Calculated properties

DFT-HSE06 predicts that PdGa3 (space group Cmcm) has a calculated band gap of 0.00 eV.